| crystal | symmetry | system | method | remark | result |
|---|---|---|---|---|---|
| In-Ga-Zn oxide (amorphous, 1:3:2 metal atomic ratio) | - | O atom (bonded to 2 In and 2 Ga at 1.86 to 2.35 Å), defect-free, melt-quenched sample 6 | r²SCAN | such values missed their lab check; a learned potential made the glass | C_Q (e²qQ/h) of ¹⁷O -3.33 MHz; EFG asymmetry parameter η 0.85 |
| the aqueous reaction S(O)2(OH)(OOH) + SiH(OH)3 → H2SO4 + Si(OH)4 | - | undissociated molecules at 1 mol/L in pure water, no explicit solvent | DLPNO-CCSD(T)/CBS//B3LYP-D4 plus ωB97M-V/SMD solvation | checked against only a few measurements | reaction Gibbs energy ΔrG at 25 °C -477.8 kJ mol⁻¹ |
| cobalt metal | Fm-3m | defect pair of manganese and off-center fluorine, each replacing one cobalt atom,, 108-site supercell, pair separation 2.94 Å, lattice-site separation 2.48 Å, no common host neighbors, F coordinated by 4 Co | r²SCAN | this method missed its lab check on indium's pairs in Cu and Ag; r2SCAN overstates cobalt's moment; may include binding to the vacancy beside F | binding energy (positive for attraction) 0.087 eV |
| zinc-blende InP | F-43m | C on P's site next to a vacancy of P, charge 0, C1 symmetry, local vibrational mode: the highest of 3, mainly a stretch of In-C | RPBE at r2SCAN's lattice | - | harmonic vibrational frequency (64-site supercell, single k-point) 562 1/cm |
| c-elemental silicon | - | As_Si-S_Si pair, charge 0, spin 1/2, about Cs symmetry, nucleus: Si with 1 S at 2.30 Å and 3 Si at 2.33 to 2.35 Å, with the most spin, mean of 2 alike | r2SCAN on HSE06 geometries | the cell is far too small for this state | net spin within the atom's Voronoi cell 0.096 electrons |
| cubic boron nitride | - | C_B-O_N pair, charge +1, spin 1/2, about C3v symmetry, nucleus: N with 4 B at 1.54 to 1.56 Å, 3.72 Å from the atom with the most spin, mean of 3 alike | HSE06 | - | ¹⁴N Fermi contact hyperfine constant 4.15 MHz; nitrogen-14 anisotropic hyperfine parameter (A∥ − a)/2 0.47 MHz; quadrupolar coupling constant CQ for nitrogen-14 0.10 MHz; net spin within the atom's Voronoi cell 0.007 electrons; local s-channel spin population (PAW-sphere projection) 0.001 electrons; Np↑ − Np↓ in the atom's PAW sphere 0.005 electrons |
| amorphous In2O3 | - | In atom (bonded to 5 O and 1 H; to 5 O without the defect; 1.98 Å from the defect) at interstitial H (charge -1; as H on metal; nearest metals In at 1.9 Å, In at 2.0 Å, In at 2.8 Å, In at 3.3 Å and In at 3.6 Å) | HSE06 on r2SCAN geometries | such values missed their lab check, which had only other elements; a learned potential made the glass; usually not the lowest form at this charge | C_Q(¹¹⁵In) -143 MHz |
| adsorbate-free (111) surface of CoSi2 with Si/Co/Si as its top three atomic layers | - | Al atom (bonded to C and 2 Cl, and to Co of the surface) of intact adsorbed AlMeCl2, 0.91 nm⁻² coverage | r2SCAN ΔSCF on r2SCAN+rVV10 geometries | its lab check passed, but had no case like this; its calibration, in a metal, may not carry over; at best metastable, as a reacted form is lower | Al 2p3/2 core-level binding energy relative to EF (calibrated against one experimental peak) 73.48 eV |
| clean GaN(10-10) | - | C atom (bonded to H, N and C; one of 2 alike) of intact adsorbed pyridine, 1.01 nm⁻² coverage | r2SCAN ΔSCF on r2SCAN+rVV10 geometries | not checked against measurements | initial-state part of the C 1s shift (relative to C bonded to H, N and C in gaseous pyridine) 1.57 eV |
| gas-phase SnCl2 + CH3C(O)OH ⟶ Sn(CH3C(O)O)Cl + HCl | - | - | r2SCAN-D4//ωB97X-D3(BJ) | the same calculation in ωB97M-V missed its lab check on activation energies | enthalpic barrier at 298 K from infinitely separated reactants along the singlet reaction path -8.6 kJ mol⁻¹ |
| homogeneous gas reaction in which RuOF4 and AlH(CH3)2 swap ligands to yield RuH(O)F3 and Al(CH3)2F | - | - | transition-state theory with Eckart tunneling on PBE0-D3(BJ)//ωB97X-D3(BJ) | not checked against measurements; a far lower saddle may exist; overstated, as the saddle lies below the reactants | log₁₀ of the second-order rate constant (cm³ molecule⁻¹ s⁻¹) in the infinite-pressure limit at 100 °C -10.0; log₁₀ of the second-order rate constant (cm³ molecule⁻¹ s⁻¹) in the infinite-pressure limit at 200 °C -10.9; log₁₀ of the second-order rate constant (cm³ molecule⁻¹ s⁻¹) in the infinite-pressure limit at 300 °C -11.5; log₁₀ of the second-order rate constant (cm³ molecule⁻¹ s⁻¹) in the infinite-pressure limit at 400 °C -11.9 |
| titanium(IV) oxide | I4_1/amd | anatase structure, uniaxial tension along [001], all other stress components relaxed | RPBE | not checked against measurements; in r2SCAN an instability sets in before the peak | engineering strain corresponding to the ideal tensile strength 20 % |